First-principles data

Calculations on GaBiSr₂O₆ [P2₁/c] with r2SCAN shifted to the HSE06 gap yield a refractive index in the long-wavelength limit of 2.19, a high-frequency dielectric constant ε_∞ of 4.78, an index of refraction n for 589 nm light of 2.40, a birefringence in the long-wavelength limit of 0.018, a 589 nm birefringence of 0.013 and an E_onset (direct absorption, α = 1/μm) of 2.42 eV.
With r2SCAN+rVV10 shifted to the HSE06 gap, we obtain for LaCaRbBr₆ [P-31c] a refractive index in the long-wavelength limit of 1.69, a high-frequency dielectric constant ε_∞ of 2.86, an index of refraction n for 589 nm light of 1.72, a birefringence in the long-wavelength limit of 0.014, a 589 nm birefringence of 0.016 and an Abbe number of 36.
With r2SCAN shifted to the HSE06 gap, we obtain for Ag₃SeO₄F [P-43m] a refractive index in the long-wavelength limit of 1.92, a high-frequency dielectric constant ε_∞ of 3.68, an index of refraction n for 589 nm light of 1.98, an E_onset (direct absorption, α = 1/μm) of 2.95 eV, a computed absorption onset relative to the band gap of 0.95 eV and an E_onset (direct absorption, α = 10/μm) of 3.78 eV.
With r2SCAN+rVV10 shifted to the HSE06 gap, we obtain for BiSrNaCl₆ [P-31c] a refractive index in the long-wavelength limit of 1.83, a high-frequency dielectric constant ε_∞ of 3.37, an index of refraction n for 589 nm light of 1.88, a birefringence in the long-wavelength limit of 0.037, a 589 nm birefringence of 0.039 and an Abbe number of 24.